Computed values

| formula | space group | system | method | remark | result |
|---|---|---|---|---|---|
| ordered Hf0.25Zr0.75Se2 | R-3m, #166 | 2D sheet, 3-layer-thick film | GAM | - | electron affinity 5.02 eV |
| (100)-oriented ordered Cd0.6Zn0.4S0.4Te0.6 surface | Imm2, #44 | film 6.4 angstroms in thickness | r²SCAN | - | ionization energy 5.22 eV |
| ordered Mg0.2Cd0.8Se | I-4, #82 | Sb-for-Se substitution (next to 4 Cd), 1 of 15 replaced | r2SCAN+rVV10 | - | calculated widest gap near the Fermi level 0.722 eV; calculated gap between filled and empty levels 0.094 eV |
| (010)-oriented Ge4Mo3Zr2 surface | P21/c, #14 | film 10.2 angstroms in thickness | vdW-DF2 | - | density of states within about 0.2 eV of the Fermi level 0.684 states/eV per atom |
| (101)-oriented Cu4Ge4Ta5 surface | I4/m, #87 | film 3.4 angstroms in thickness | r²SCAN | - | mean distance to the nearest neighbour 2.491 Å; distance between the film's outermost nuclei 2.909 Å; shortest distance between two atoms 2.416 Å |
| CoC4N2H8O4 | C2/m | sheet, 1 layer | HSE06+D3 | - | electron affinity 2.24 eV |
| (101)-oriented HfSb2 surface | I4/mcm, #140 | film 6.8 angstroms in thickness | r2SCAN+SOC | - | density of states within about 0.2 eV of the Fermi level 0.528 states/eV per atom |
| Sn2Te3 | Pnma | sheet, 1 layer | r2SCAN+rVV10 | - | mean distance to the nearest neighbour 2.935 Å; height between the outermost atoms 7.022 Å; lattice constant a 4.217 Å; lattice constant b 9.673 Å |
| AgCu5P | P4/mmm, #123 | neutral Cu-on-P antisite, 28-atom cell, μi = μi(pure element) | HSE | doubtful: it includes the strain energy of another functional's geometry | formation energy 1.44 eV |
| Ca2MoO5 | C2, #5 | Na-for-Ca substitution, 1 of 8 replaced | SCAN+rVV10 | - | calculated gap between filled and empty levels 1.428 eV |
| Al4Co | I4/mmm, #139 | - | GGA-PBEsol | - | density of states within about 0.4 eV of the Fermi level 0.441 states/eV per atom |
| Al3GaIn2Sb6 | P-4m2, #115 | neutral vacant In site, 24-atom supercell | HSE | - | calculated widest gap near the Fermi level 0.712 eV; calculated gap between filled and empty levels 0.000 eV |
| Au3Pd7Zn2 | Fmmm, #69 | Al-for-Zn substitution, 1 of 6 replaced | r²SCAN | - | density of states within about 0.4 eV of the Fermi level 0.624 states/eV per atom |
| (010)-oriented CdLiRbS2 surface | C2/m, #12 | film 4.2 angstroms in thickness | r2SCAN+D3(BJ)-ATM | doubtful: it includes the strain energy of another functional's geometry | surface energy 0.47 J/m2 |
| Ti5V3C2N2 | Cm | (010) surface, 10.2 Å film | r²SCAN | - | mean distance to the nearest neighbour 2.019 Å; distance between the film's outermost nuclei 9.616 Å; shortest distance between two atoms 1.972 Å |
| SnTi2 | - | slab cut parallel to the (10-10) plane, t ≈ 8 Å, outermost Sn atoms replaced with Pb | PBEsol+DMFT | - | calculated band gap 0.00 eV |